Simulation summary

UMoO6 [P2_1/c] by r2SCAN meta-GGA => 2p-projected electron count per O site in the occupied bands 4.6, oxygen 2p band centre (filled states only, valence band top at zero) -2.04 eV
C25H31O2Rh [P1] by r2SCAN+rVV10 => 4d-projected electron count per Rh site in the occupied bands 7.8, rhodium 4d band centre (filled states only, valence band top at zero) -1.27 eV, 1s-projected electron count per H site in the occupied bands 0.7, hydrogen 1s band centre (filled states only, valence band top at zero) -5.58 eV, 2p-projected electron count per C site in the occupied bands 2.8, carbon 2p band centre (filled states only, valence band top at zero) -5.16 eV
Fe3Rh4Zn [Pmmm] by r2SCAN meta-GGA => 3d-projected electron count per Fe site in the occupied bands 6.4, Fe 3d-band center vs. EF (occupied states) -4.08 eV, 4d-projected electron count per Rh site in the occupied bands 8.5, Rh 4d-band center vs. EF (occupied states) -3.02 eV, 3d-projected electron count per Zn site in the occupied bands 10, Zn 3d-band center vs. EF (occupied states) -7.18 eV
Au4Ga2Bi3 [C2/m] by r2SCAN meta-GGA => 6s-projected electron count per Bi site in the occupied bands 1.9, Bi 6s-band center vs. EF (occupied states) -10.91 eV, 6p-projected electron count per Bi site in the occupied bands 3.1, Bi 6p-band center vs. EF (occupied states) -3.18 eV
YAgOSe [P4/nmm] by r2SCAN meta-GGA => 4d-projected electron count per Ag site in the occupied bands 9.8, silver 4d band centre (filled states only, valence band top at zero) -3.81 eV, 4d-projected electron count per Y site in the occupied bands 1.3, yttrium 4d band centre (filled states only, valence band top at zero) -3.60 eV, 2p-projected electron count per O site in the occupied bands 4.9, oxygen 2p band centre (filled states only, valence band top at zero) -3.41 eV
Sr2CaAg2 [P4/mbm] by r2SCAN meta-GGA => 4d-projected electron count per Ag site in the occupied bands 9.9, Ag 4d-band center vs. EF (occupied states) -4.99 eV
La3RuSn [Pm] by r2SCAN meta-GGA => 5s-projected electron count per Sn site in the occupied bands 1.4, Sn 5s-band center vs. EF (occupied states) -7.05 eV, 5p-projected electron count per Sn site in the occupied bands 3.0, Sn 5p-band center vs. EF (occupied states) -1.66 eV
Ag5Au2Ga2 [C2/m] by r2SCAN meta-GGA => 4d-projected electron count per Ag site in the occupied bands 9.8, Ag 4d-band center vs. EF (occupied states) -4.86 eV, 5d-projected electron count per Au site in the occupied bands 9.7, Au 5d-band center vs. EF (occupied states) -4.71 eV, 4s-projected electron count per Ga site in the occupied bands 1.4, Ga 4s-band center vs. EF (occupied states) -6.66 eV
C5H5NO2 [P2_12_12_1] by r2SCAN+rVV10 => 2p-projected electron count per N site in the occupied bands 3.7, nitrogen 2p band centre (filled states only, valence band top at zero) -6.27 eV
Sc3Ga3Si [Imm2] by r2SCAN meta-GGA => 3d-projected electron count per Sc site in the occupied bands 1.8, Sc 3d-band center vs. EF (occupied states) -1.57 eV, 4s-projected electron count per Ga site in the occupied bands 1.1, Ga 4s-band center vs. EF (occupied states) -6.92 eV, 4p-projected electron count per Ga site in the occupied bands 2.5, Ga 4p-band center vs. EF (occupied states) -2.84 eV
Pt2In2Ga [Immm] by r2SCAN meta-GGA => 4s-projected electron count per Ga site in the occupied bands 1.2, Ga 4s-band center vs. EF (occupied states) -7.13 eV, 4p-projected electron count per Ga site in the occupied bands 2.0, Ga 4p-band center vs. EF (occupied states) -4.93 eV
RbCuF4 [P2_1/c] by r2SCAN meta-GGA => 4p-projected electron count per Rb site in the occupied bands 6.0, rubidium 4p band centre (filled states only, valence band top at zero) -8.08 eV, 3d-projected electron count per Cu site in the occupied bands 8.8, copper 3d band centre (filled states only, valence band top at zero) -2.61 eV, 2p-projected electron count per F site in the occupied bands 5.6, fluorine 2p band centre (filled states only, valence band top at zero) -2.77 eV
Ti4NbAu3 [P4/mmm] by r2SCAN meta-GGA => 3d-projected electron count per Ti site in the occupied bands 2.9, Ti 3d-band center vs. EF (occupied states) -1.56 eV, 4d-projected electron count per Nb site in the occupied bands 4.6, Nb 4d-band center vs. EF (occupied states) -1.53 eV, 5d-projected electron count per Au site in the occupied bands 9.6, Au 5d-band center vs. EF (occupied states) -5.25 eV
SrZn2Sb2 [Pnma] by r2SCAN+rVV10 => 3d-projected electron count per Zn site in the occupied bands 10, zinc 3d band centre (filled states only, valence band top at zero) -7.82 eV, 5s-projected electron count per Sb site in the occupied bands 1.8, antimony 5s band centre (filled states only, valence band top at zero) -9.66 eV, 5p-projected electron count per Sb site in the occupied bands 4.7, antimony 5p band centre (filled states only, valence band top at zero) -2.78 eV
La10S19 [P4_2/n] by r2SCAN meta-GGA => 5d-projected electron count per La site in the occupied bands 1.8, 4f-projected electron count per La site in the occupied bands 0.2, lanthanum 4f band centre (filled states only, valence band top at zero) -1.78 eV, 3p-projected electron count per S site in the occupied bands 4.6, sulfur 3p band centre (filled states only, valence band top at zero) -2.47 eV
BaNd2PdO5 [P4/mbm] by r2SCAN meta-GGA => 5p-projected electron count per Ba site in the occupied bands 5.9, barium 5p band centre (filled states only, valence band top at zero) -11.61 eV, 5d-projected electron count per Nd site in the occupied bands 1.3, neodymium 5d band centre (filled states only, valence band top at zero) -2.83 eV, 4d-projected electron count per Pd site in the occupied bands 8.5, palladium 4d band centre (filled states only, valence band top at zero) -2.24 eV